DFT results

[r²SCAN] defect complex of an oxygen vacancy and an added fluorine atom near the a-SiO2/a-InGaZnO4 heterointerface, 0.3 Å into the a-SiO2 from interface 1 (remark: one site in one model; a nearby site is lower; a lower state of another sort isn't counted; includes a wider rearrangement of the stack; not checked against measurements): E_b (positive if bound) vs. interstitial F 3.8 Å into amorphous SiO2, E_F at the valence band maximum of amorphous InGaZnO4 = 3.38 eV